{"formula": "orthorhombic CaAg", "sg": "Cmcm", "xc": "RPBE + Boltzmann transport", "remark": "the same calculation in r2SCAN missed its lab check", "phonon-limited resistivity at 295 K (along a) [μΩ cm]": 14.5, "phonon-limited resistivity at 295 K (along b) [μΩ cm]": 11.7, "phonon-limited resistivity at 295 K (along c) [μΩ cm]": 6.91, "phonon-limited resistivity at 295 K (averaged over directions) [μΩ cm]": 10.0}
{"formula": "clean W(110)", "case": "reaction Mo(CO)6 → Mo(CO)5* + CO* at a full inhibitor layer of butyl(dimethylamino)dimethylsilane (bound by SiMe2(nBu)(NMe2) → SiC8H20N* + ½ H2; 2.0 per nm²), less one molecule per cell,, in-plane cell area 1.48 nm²", "xc": "r2SCAN+rVV10", "remark": "not checked against measurements; from a constrained structure, not a true saddle", "transition-state energy (relative to the separated reactants) [eV]": -5.67, "shift of the transition-state energy by the inhibitor (inhibited less uninhibited surface, each at its best site) [eV]": -0.07}